First-principles data

When CoGaWO6 (P42nm) is calculated with r²SCAN+U shifted to the HSE06 gap, the refractive index at long wavelengths is 2.39, the electronic permittivity is 5.72, the refractive index at 589 nm is 2.51, the birefringence at long wavelengths is 0.140, the birefringence at 589 nm is 0.150 and the Abbe number is 15.

We ran r²SCAN+rVV10 shifted to the HSE06 gap on C9H10BrNO4S (P-1) and found that its refractive index at long wavelengths is 1.73, its electronic permittivity is 2.98, its refractive index at 589 nm is 1.76, its birefringence at long wavelengths is 0.241, its birefringence at 589 nm is 0.278 and its Abbe number is 28.

When Ag2RuO4 (Pnma) is calculated with r²SCAN shifted to the HSE06 gap, the refractive index at long wavelengths is 2.83, the electronic permittivity is 8.01, the refractive index at 589 nm is 3.47, the birefringence at long wavelengths is 0.214, the birefringence at 589 nm is 0.475 and the onset of direct absorption at 1 per μm is 1.77 eV.

We ran r²SCAN+rVV10 shifted to the HSE06 gap on C4H5LiO6 (P21) and found that its refractive index at long wavelengths is 1.56, its electronic permittivity is 2.43, its refractive index at 589 nm is 1.57, its birefringence at long wavelengths is 0.125, its birefringence at 589 nm is 0.132 and its Abbe number is 64.

When Ba2H2BrCl (P4mm) is calculated with r²SCAN shifted to the HSE06 gap, the refractive index at long wavelengths is 1.86, the electronic permittivity is 3.47, the refractive index at 589 nm is 1.90, the birefringence at long wavelengths is 0.007, the birefringence at 589 nm is 0.006 and the Abbe number is 30.

When MnSeO3 (P21/c) is calculated with r²SCAN+U shifted to the HSE06 gap, the refractive index at long wavelengths is 1.83, the electronic permittivity is 3.35, the refractive index at 589 nm is 1.87, the birefringence at long wavelengths is 0.067, the birefringence at 589 nm is 0.071 and the Abbe number is 33.

When GdMgFe2O6 (P1) is calculated with r²SCAN+U shifted to the HSE06 gap, the refractive index at long wavelengths is 2.70, the electronic permittivity is 7.28, the refractive index at 589 nm is 2.92, the birefringence at long wavelengths is 0.230, the birefringence at 589 nm is 1.089 and the onset of direct absorption at 1 per μm is 1.51 eV.

When Ra2H2S (P-3m1) is calculated with r²SCAN+rVV10 shifted to the HSE06 gap, the refractive index at long wavelengths is 1.96, the electronic permittivity is 3.82, the refractive index at 589 nm is 2.03, the birefringence at long wavelengths is 0.017, the birefringence at 589 nm is 0.024 and the Abbe number is 17.

When AgCrO4 (P21/c) is calculated with r²SCAN shifted to the HSE06 gap, the refractive index at long wavelengths is 2.69, the electronic permittivity is 7.26, the refractive index at 589 nm is 2.78, the birefringence at long wavelengths is 0.821, the birefringence at 589 nm is 0.989 and the onset of direct absorption at 1 per μm is 1.70 eV.

When Ba4Ir3TaO12 (R-3m) is calculated with r²SCAN shifted to the HSE06 gap, the refractive index at long wavelengths is 2.59, the electronic permittivity is 6.69, the refractive index at 589 nm is 3.06, the birefringence at long wavelengths is 0.835, the birefringence at 589 nm is 2.268 and the onset of direct absorption at 1 per μm is 1.71 eV.

When C12H10N4O3 (P-1) is calculated with r²SCAN+rVV10 shifted to the HSE06 gap, the refractive index at long wavelengths is 1.87, the electronic permittivity is 3.49, the refractive index at 589 nm is 1.96, the birefringence at long wavelengths is 0.521, the birefringence at 589 nm is 0.611 and the Abbe number is 9.8.

When Mg2TiO4 (C2) is calculated with r²SCAN shifted to the HSE06 gap, the refractive index at long wavelengths is 1.93, the electronic permittivity is 3.71, the refractive index at 589 nm is 1.97, the birefringence at long wavelengths is 0.038, the birefringence at 589 nm is 0.043 and the Abbe number is 31. As measured, Mg2TiO4 (cubic, Fd-3m) has a refractive index of 1.959 (at 589 nm).

When Ag2Cr2O7 (C2/m) is calculated with r²SCAN shifted to the HSE06 gap, the refractive index at long wavelengths is 2.59, the electronic permittivity is 6.69, the refractive index at 589 nm is 3.52, the birefringence at long wavelengths is 0.360, the birefringence at 589 nm is 1.013 and the onset of direct absorption at 1 per μm is 2.14 eV.

We ran r²SCAN shifted to the HSE06 gap on SrPt(SO4)2 (C2/m) and found that its refractive index at long wavelengths is 1.69, its electronic permittivity is 2.87, its refractive index at 589 nm is 1.71, its birefringence at long wavelengths is 0.103, its birefringence at 589 nm is 0.112 and its Abbe number is 52.

We ran r²SCAN shifted to the HSE06 gap on ordered Mg0.2Cd0.8O (I4/m) and found that its refractive index at long wavelengths is 2.16, its electronic permittivity is 4.66, its refractive index at 589 nm is 2.28, its birefringence at long wavelengths is 0.020, its birefringence at 589 nm is 0.022 and its onset of direct absorption at 1 per μm is 2.72 eV.

We ran r²SCAN+rVV10 shifted to the HSE06 gap on AgBi2Se3Cl (P21/m) and found that its refractive index at long wavelengths is 3.57, its electronic permittivity is 12.7, its refractive index at 589 nm is 4.71, its birefringence at long wavelengths is 0.519, its birefringence at 589 nm is 1.303 and its onset of direct absorption at 1 per μm is 1.69 eV.